Computed values

When polar orthorhombic (Pca21) Hf0.5Zr0.5O2 with In on 12.5% of the cation sites and Nb on 12.5% of the cation sites (stress-free, one quasi-random Hf12Zr12In4Nb4O64 cell) is calculated with r2SCAN+rVV10, the mean Bader charge on In atoms is 2.03 e, the mean Bader charge on Hf atoms is 2.73 e, the mean Bader charge on Zr atoms is 2.69 e, the mean Bader charge on Nb atoms is 2.88 e and the mean Bader charge on O atoms is -1.32 e.
We ran detailed balance with unit sticking on RPBE//rev-vdW-DF2 on SiO* on γ-TiAl(110) with Al termination (remark: the same calculation in rev-vdW-DF2 missed its lab check on binding energies; some starts fell apart, so it may be short-lived) and found that its log10 k_des (s⁻¹) at 200 °C is -7.1, its log10 k_des (s⁻¹) at 300 °C is -3.0 and its log10 k_des (s⁻¹) at 400 °C is -0.2.
We ran RPBE//r2SCAN+rVV10 on the reaction In* + 3 HCl(g) + CH3CN(g) → In vacancy holding 3 H + InCl3(CH3CN)(g) at a top In atom (originally bonded to 5 O) on clean bixbyite In₂O₃(111) (1.78 nm² surface cell) (remark: not checked against measurements; the last uptake includes an O atom's return to its site) and found that its ΔE_overall per atom removed is -2.15 eV.
We ran LAK on r2SCAN geometries on an O atom (bonded to 1 In, 1 Ga and 2 Zn; 3.27 Å from the defect) at an O vacancy holding one H (charge -1; as H on metal; the missing O was bonded to 2 Ga and 2 Zn; nearest metals Zn at 2.0 Å, Ga at 2.0 Å, Zn at 2.0 Å, Ga at 2.4 Å and Zn at 3.3 Å) in amorphous InGaZnO4 (remark: such values missed their lab check; a learned potential made the glass; metals trap two of the electrons, and in HSE06 such forms are almost never as stable as charge +1) and found that its ¹⁷O quadrupole coupling C_Q (eQV_zz/h) is 2.74 MHz.